First-principles data

hydroxylated (101) face of α-cristobalite SiO2 with 4.9 OH nm⁻² present as single silanols, band of the Si-O stretch of OH bonded to Si (mixed with the bend of OH bonded to Si; motion of the slab's own bonds; 4 modes per cell) at the reacting site before the step O-H* + Si(nPr)(OMe)3 → O-Si(nPr)(OMe)2* + MeOH, slab model with a cell area of 1.6 nm² by r2SCAN+rVV10 → average interatomic distance in the bonds that stretch 1.630 angstrom, longitudinal Cartesian force constant between the bonded atoms 26.2 eV/Å², portion of the band attributable to the stated motion 57 %
otherwise H-covered Si(001)-2×1, with its top layer of Ge, band of the antisymmetric B-H stretch of BH2 bonded to two Ge (one mode per cell) at the reacting site after the step B2H6(g) → BH3* + BH3(g) (at the two atoms of one dimer (bare Ge and bare Ge)), slab model with a cell area of 2.4 nm² by rev-vdW-DF2 (remark: the product may have lower forms) → average interatomic distance in the bonds that stretch 1.203 angstrom